Calculated properties

The (100) surface of TaPd2Cu (space group #139) (film 5.8 angstroms in thickness) was studied in rev-vdW-DF2, where its specific surface energy equals 2.45 J/m2.
Within GGA-PBEsol, the (101) surface of BaLa4 (space group #139) (film 7.3 angstroms in thickness) is found to have a specific surface energy of 0.76 J/m2.
The (10-10) surface of MgCd3Zn2S6 (space group #157) (film 17.9 angstroms in thickness) was studied in MACE-MPA-0+D3(BJ) (machine-learned potential), where its specific surface energy equals 0.49 J/m2.
The (110) surface of chalcopyrite zinc germanium nitride (film 8.0 angstroms in thickness) was studied in r²SCAN, where its specific surface energy equals 1.95 J/m2.
The (100) surface of HfCrN (space group #129) (film 4.6 angstroms in thickness) was studied in GGA-PBEsol (remark: doubtful), where its specific surface energy equals 3.20 J/m2.
The (11-20) surface of MgInVCl6 (space group #149) (film 6.3 angstroms in thickness) was studied in optB88-vdW (remark: doubtful: it includes the strain energy of another functional's geometry), where its specific surface energy equals 0.31 J/m2.
Within vdW-DF-cx, the (010) surface of Ag4SiSe4 (space group #8) (film 4.4 angstroms in thickness) (remark: doubtful: it includes the strain energy of another functional's geometry) is found to have a specific surface energy of 0.56 J/m2.
Within PET-MAD-S 1.6 (machine-learned potential), the (010) surface of K3F2Br (space group Immm) (13.1 Å film) is found to have a specific surface energy of 0.24 J/m2.
Within PET-OMat-S (machine-learned potential), the (010) surface of LaCoC (space group P21/c) (6.2 Å film) is found to have a specific surface energy of 1.17 J/m2.
Within PET-OMat-S (machine-learned potential), the (10-10) surface of Y3NiIn5 (space group #189) (film 19.1 angstroms in thickness) is found to have a specific surface energy of 0.85 J/m2.
The (110) surface of Ta2Mo (space group #139) (film 11.3 angstroms in thickness) was studied in GGA-PBEsol, where its specific surface energy equals 2.80 J/m2.
Within r²SCAN, the (001) surface of silver(I) nitrate (space group #18) (film 15.3 angstroms in thickness) is found to have a specific surface energy of 0.29 J/m2.